Simulation summary

the aqueous cleavage of the Si-O bond of Si(NH2)3-OSiH3 (a cluster model of silicon oxynitride) by OH⁻ with N(CH3)4⁺, 3 further explicit waters, etchant at 1 mol/L, its parts already together, associative path by r²SCAN-D4/SMD//B3LYP-D4 (remark: this method missed its lab check) => ΔG‡(25 °C, largest rise from reactants or any earlier minimum) 55.0 kJ mol⁻¹, log10 of the reaction rate per bond in 1/s from the Eyring equation at 25 °C with the preassociated etchant complex at 1 M 3.2
the aqueous cleavage of the Si-O bond of SiF3-OSO2OH (a cluster model of SiO2 in sulfuric acid) by water (helped by H3PO4), 3 further explicit waters, etchant at 1 mol/L, associative path by LC-ωPBE-D3(BJ)/SMD//B3LYP-D4 (remark: this method missed its lab check; a lower path may exist) => ΔG‡(25 °C, largest rise from reactants or any earlier minimum) 31.4 kJ mol⁻¹, log10 of the pseudo-first-order Eyring rate constant per bond in s⁻¹ at 25 °C and 1 mol/L etchant 7.3
the aqueous cleavage of the In-O bond of In(OH)F(H2O)-OIn(OH)2(H2O) (a cluster model of In2O3) by HF with H3O⁺, 3 further explicit waters, etchant at 1 mol/L, its parts already together, a path on which the metal first binds the new group by PBE0-D3(BJ)/SMD//B3LYP-D4 (remark: this method missed its lab check; a structure keeps a stray imaginary mode; the metal has fewer neighbors than in many solids, so may react far more easily than its film; the metal may hold too few waters; ωB97M-V's barriers on metals are below measured ones; forms with a further bridge, which can be much lower, were left out) => ΔG‡(25 °C, largest rise from reactants or any earlier minimum) 53.9 kJ mol⁻¹, log10 of the reaction rate per bond in 1/s from the Eyring equation at 25 °C with the preassociated etchant complex at 1 M 3.3
germanium Ge-Ge bond oxidation (aqueous, oxidizer Br2, cluster model GeH2(GeH3)-GeH3), 3 additional explicit water molecules, 1 M etchant, single-step oxidation by LC-ωPBE-D3(BJ)/SMD//B3LYP-D4 (remark: this method missed its lab check; ωB97M-V's barriers for Ge and SiGe are far above those from measured etch rates) => ΔG‡(25 °C, largest rise from reactants or any earlier minimum) 118.2 kJ mol⁻¹, log10 of the pseudo-first-order Eyring rate constant per bond in s⁻¹ at 25 °C and 1 mol/L etchant -7.9
the aqueous cleavage of the Si-As bond of SiF3-AsH2 (a cluster model of arsenic-doped silicon) by HF2⁻, 3 further explicit waters, etchant at 1 mol/L, an alternative to the lowest path found, associative path by ωB97M-V/C-PCM//B3LYP-D4 (remark: this method missed its lab check; rough, as a constrained structure stands in for a saddle) => ΔG‡(25 °C, largest rise from reactants or any earlier minimum) 39.8 kJ mol⁻¹
the aqueous cleavage of the Ti-O bond of Ti(OSiH3)2(OH)-OSiH3 (a cluster model of a silicate of Ti) by OH⁻, 3 further explicit waters, etchant at 1 mol/L, hydrolysis by PBE0-D3(BJ)/SMD//B3LYP-D4 (remark: this method missed its lab check; the metal has fewer neighbors than in many solids, so may react far more easily than its film; the metal may hold too few waters; ωB97M-V's barriers on metals are below measured ones; forms with a further bridge, which can be much lower, were left out) => ΔG‡(25 °C, largest rise from reactants or any earlier minimum) 26.8 kJ mol⁻¹, log10 of the pseudo-first-order Eyring rate constant per bond in s⁻¹ at 25 °C and 1 mol/L etchant 8.1
aqueous H2O2 + HF oxidation of the Si–H bond of Si(OH)3-H, 1 mol dm⁻³ preassociated etchant, 3 further water molecules treated explicitly, oxidation in more than one elementary step by LC-ωPBE-D3(BJ)/SMD//B3LYP-D4 (remark: this method missed its lab check) => ΔG‡(25 °C, largest rise from reactants or any earlier minimum) 133.8 kJ mol⁻¹, log10 of the reaction rate per bond in 1/s from the Eyring equation at 25 °C with the preassociated etchant complex at 1 M -10.7
oxidation of the Cd–S bond in the CdS cluster model Cd(OH)(H2O)2-SH by H2O2 in aqueous solution, microsolvated by 3 additional H2O, etchant at 1 M, multistep oxidative route, not the lowest identified by PBE0-D3(BJ)/SMD//B3LYP-D4 (remark: this method missed its lab check; a structure keeps a stray imaginary mode; the metal has fewer neighbors than in many solids, so may react far more easily than its film; the metal may hold too few waters; ωB97M-V's barriers on metals are below measured ones) => ΔG‡(25 °C, largest rise from reactants or any earlier minimum) 116.7 kJ mol⁻¹
aqueous cleavage of the Si-O bond of Si(OH)3-OH by F⁻ with NH4⁺, 1 M pre-complexed etchant, +3 explicit H2O, associative route, alternative to the lowest route found by DLPNO-CCSD(T)/CBS//B3LYP-D4 plus ωB97M-V/SMD solvation (remark: this method missed its lab check; a structure keeps a stray imaginary mode) => ΔG‡(25 °C, largest rise from reactants or any earlier minimum) 57.9 kJ mol⁻¹
scission by aqueous HF2⁻ of the Ti–N bond in a TiF3-NH2 cluster modeling the oxidized surface of titanium nitride, 3 added explicit waters, c(etchant) = 1 mol/L, via initial addition of the new group to the metal by r²SCAN-D4/SMD//B3LYP-D4 (remark: this method missed its lab check; another path, with a much lower barrier, may be taken instead; the metal has fewer neighbors than in many solids, so may react far more easily than its film; the metal may hold too few waters; ωB97M-V's barriers on metals are below measured ones) => ΔG‡(25 °C, largest rise from reactants or any earlier minimum) 46.4 kJ mol⁻¹, log10 of the pseudo-first-order Eyring rate constant per bond in s⁻¹ at 25 °C and 1 mol/L etchant 4.7
the aqueous cleavage of the Ti-N bond of Ti(OOH)(OH)2-NHTi(OH)3 (a cluster model of titanium nitride in peroxide) by HF with H3O⁺, 3 further explicit waters, etchant at 1 mol/L, its parts already together, a path on which the metal first binds the new group by LC-ωPBE-D3(BJ)/SMD//B3LYP-D4 (remark: this method missed its lab check; the metal has fewer neighbors than in many solids, so may react far more easily than its film; the metal may hold too few waters; ωB97M-V's barriers on metals are below measured ones; forms with a further bridge, which can be much lower, were left out) => ΔG‡(25 °C, largest rise from reactants or any earlier minimum) 36.0 kJ mol⁻¹, log10 of the reaction rate per bond in 1/s from the Eyring equation at 25 °C with the preassociated etchant complex at 1 M 6.5
aqueous-phase scission of the indium–arsenic bond in In(OH)2(H2O)-AsH2 (a molecular model for InAs) by HF, no additional explicit waters, 1 M etchant, path with the incoming group binding the metal first by PBE0-D3(BJ)/SMD//B3LYP-D4 (remark: this method missed its lab check; the metal has fewer neighbors than in many solids, so may react far more easily than its film; the metal may hold too few waters; ωB97M-V's barriers on metals are below measured ones) => free energy of activation ΔG_act (25 °C, max. rise from reactants or any prior minimum, even off-path) 102.9 kJ mol⁻¹, log10 of the pseudo-first-order Eyring rate constant per bond in s⁻¹ at 25 °C and 1 mol/L etchant -5.2